Simulation summary

bare Au(111) surface, N atom (in C2H6N; bonded to 2 C, and to 2 Au of the surface) of the adsorbed product of the step SiMe3(NMe2) → SiMe3* + NMe2*, coverage 0.86 per nm²; r²SCAN on r²SCAN+rVV10 geometries (remark: the real surface's full reconstruction is left out; the product may have lower forms); Bader charge of N (ground state): -1.01 e; Bader charge of N (with the core hole, counting its charge): -1.09 e; adsorbate's gain of Bader electrons with the core hole (which overstates the charge transfer): 0.74
a-GaZnO (Ga:Zn = 1:1), Zn atom (bonded to 4 O; 3.81 Å from the defect) at interstitial H (charge +1; as a hydroxyl; nearest metals Zn at 2.5 Å, Ga at 2.5 Å, Zn at 2.5 Å, Zn at 2.6 Å and Ga at 2.8 Å); LAK on r²SCAN geometries (remark: such values missed their lab check; a learned potential made the glass; includes a lasting rearrangement of the glass); quadrupole coupling C_Q of ⁶⁷Zn: 16.7 MHz
SiH4 adsorbed on Co/Si-terminated CoSi(100) precovered with 2.6 acac per nm², 1.56 nm² cell, acac: acetylacetonate; r²SCAN+rVV10//rev-vdW-DF2 (remark: the same calculation in rev-vdW-DF2 missed its lab check on clean surfaces; the slab's lower magnetic state isn't used); adsorption energy (negative if bound): -0.90 eV
SrF2 bulk [Fm-3m], etch reaction SrF2(s) + 2 C2H6(g) → Sr(C2H5)2(g) + 2 HF(g); RPBE//r²SCAN+rVV10 (remark: only r2SCAN+rVV10 has a lab check's verdict); overall reaction energy per atom removed: 9.05 eV
a Si vacancy with added 3 H near the interface of nitrided SiO2 on 4H-SiC(11-20), 2.2 Å into the 4H-SiC from interface 1; HISS (remark: one site in one model; the same calculation in HSE06 missed its lab check); transition level above valence band of 4H-SiC (+1/0): 0.69 eV; transition level above valence band of 4H-SiC (0/-1): 2.03 eV
near-interfacial V_O defect with one N atom added, a-SiO2 on a-InGaZnO4, model #2, 0.5 Å into the amorphous InGaZnO4 from interface 1; DFT-HSE06 (remark: one site in one model; shallow levels aren't counted; the passivant doesn't stay bonded at the defect; includes a wider rearrangement of the stack; a more oxidized form may be more stable; a charge that is stable in HSE06 wasn't tried in r2SCAN); stable charge with the Fermi level at the VBM of amorphous InGaZnO4: 5 e
amorphous In-Ga-Zn oxide (In:Ga:Zn = 1:1:2), O atom (of those within 4 Å) whose 1s level changes most at an O vacancy (charge 0); r²SCAN with a full core hole (remark: such values missed their lab check; a learned potential made the glass; some sites may ionize in a larger cell; some sites aren't minima in HSE06; some sites include a lasting rearrangement of the glass); scatter (1σ) of the centroid of the O K-edge absorption (over 32 sites): 0.24 eV; centroid of the O K-edge absorption (over 528 to 548 eV, with 1 eV broadening, calibrated to ZnO's measured peak, mean over the 4 sites where it's bonded to 2 Ga and 1 Zn): 538.74 eV; centroid of the O K-edge absorption (over 528 to 548 eV, with 1 eV broadening, calibrated to ZnO's measured peak, mean over the 3 sites where it's bonded to 1 Ga and 3 Zn): 538.58 eV; centroid of the O K-edge absorption (over 528 to 548 eV, with 1 eV broadening, calibrated to ZnO's measured peak, mean over the 3 sites where it's bonded to 1 In, 1 Ga and 1 Zn): 538.58 eV; centroid of the O K-edge absorption (over 528 to 548 eV, with 1 eV broadening, calibrated to ZnO's measured peak, mean over the 7 sites where it's bonded to 1 In, 1 Ga and 2 Zn): 538.44 eV; centroid of the O K-edge absorption (over 528 to 548 eV, with 1 eV broadening, calibrated to ZnO's measured peak, mean over the 3 sites where it's bonded to 1 In and 3 Zn): 538.69 eV
monoclinic hafnium dioxide [No. 14], S_O-H_i complex, on the O site with 3 Hf neighbours at a mean 2.08 Å, net spin 1 μB at charge 0 and 0 μB at charge -1; DD-r²SCAN (remark: one charge is never the lowest (negative U); the host also self-traps holes; such barriers missed their lab check, and real ones can be far lower); Marcus capture barrier (hole capture at charge -1): 0.31 eV
H/Si0.25Ge0.75(001)-(2×1) (covered except at the reacting site), band of the antisymmetric stretch of H bonded to B and Si (mixed with the symmetric stretch of H bonded to B and Si; one mode per cell) at the reacting site after the step B2H6(g) → BH3* + BH3(g) (at the two atoms of one dimer (bare Si and bare Si)), 2.5 nm² cell; DFT-PBEsol (remark: not checked against measurements; the product may have lower forms; rough, from few k-points); infrared intensity (per cell, summed over both in-plane directions): 91 km/mol
an O vacancy near the interface of Si2N2O on Si(001), 1.9 Å into the amorphous Si2N2O from interface 1, at a site bonded to 2 Si, Fermi level at the VBM of Si, against O2 molecules; HISS (remark: one site in one model; not checked against measurements); formation energy (charge +2): 6.71 eV; formation energy (charge +1): 7.37 eV; formation energy (charge 0): 5.46 eV
an extra B atom in amorphous W2N, mean over cells, at the highest saddle of the easiest endless path; DFT-r2SCAN (remark: a learned potential made the glass); distance from B to the nearest host atom: 2.02 Å; coordination number of B: 4.7
Pd2Si (palladium silicide) [No. 189], vacancy-mediated migration of titanium, on Pd's site, paired with a vacancy of Pd; optB86b-vdW on r²SCAN geometries (remark: not checked against measurements); solute-vacancy binding energy (positive if they attract): 0.14 eV
4H-silicon carbide, Sc_Si-Si_C complex, 4H polytype, charge 0, spin 1/2, on the quasi-cubic site of C and the quasi-cubic site of Si, about C3v symmetry; PBEsol on HSE06 geometries; net spin on all the C atoms: 0.30 electrons; net spin on all the Sc atoms: 0.15 electrons; net spin on all the Si atoms: 0.55 electrons
paraguanajuatite (bismuth triselenide), Ca_Bi defect; DFT-HSE06; distance from the Ca atom to its nearest neighbour, Se (charge -1): 2.93 Å; displacement of the Ca atom from the lattice site (charge -1): 0.09 Å
amorphous In-Ga-Zn oxide (In:Ga:Zn = 2:3:1), Ga atom (bonded to 4 O at 1.83 to 1.89 Å) (the lower in coupling of 2 such), defect-free, quenched sample 7; LAK on r²SCAN geometries (remark: such values missed their lab check; a learned potential made the glass); quadrupole coupling C_Q of ⁷¹Ga: 16.4 MHz
diffusion of sulfur along the Σ5 (310)[001] symmetrical tilt grain boundary in body-centered cubic molybdenum; RPBE (remark: the same calculation in r2SCAN missed its lab check); segregation energy from its most stable site in bulk Mo (negative if bound): -2.01 eV